Computed values

Calculations on Ru2V2SbAs (Pm) with r²SCAN yield a 3d-projected electron count per V site in the occupied bands of 3.8, a VBM-referenced center of mass of the occupied V 3d partial DOS of -1.63 eV, a 4d-projected electron count per Ru site in the occupied bands of 7.5, a VBM-referenced center of mass of the occupied Ru 4d partial DOS of -2.69 eV, a 5s-projected electron count per Sb site in the occupied bands of 1.5 and a VBM-referenced center of mass of the occupied Sb 5s partial DOS of -10.28 eV.
Calculations on Zn4Cu2Sc3 (C2/m) with r²SCAN yield a reflectance at 450 nm of 44 %, a reflectance at 550 nm of 50 %, a reflectance at 633 nm of 61 % and a reflectance at 650 nm of 63 %.
With r²SCAN, we obtain for Au2Pd7Ca3 (R-3m) a mean atoms-in-molecules (AIM) charge on Ca of 1.43 e, a mean atoms-in-molecules (AIM) charge on Pd of -0.48 e and a mean atoms-in-molecules (AIM) charge on Au of -0.46 e.
Calculations on LaCaTe2 (R-3m) with r2SCAN+rVV10 yield a DOS at EF of 0.47 per eV per atom.
Calculations on C12H10Cl2N2 (P21/c) with r2SCAN+rVV10 yield an E_hull of 293 meV atom⁻¹, an atomisation energy per atom of 4.98 eV atom⁻¹ and a theoretical density of 1.58 g/cm³.
Calculations on URb2I5Cl (I4mm) with HSE yield a calculated electronic band gap of 2.61 eV.
With r²SCAN, we obtain for Gd2Co3Ga9 (Cmcm) a formation enthalpy of -0.44 eV atom⁻¹.
Calculations on GaAg2TeSe4 (P1) with r2SCAN+rVV10 yield a mean atomic volume of 25.7 A^3/atom.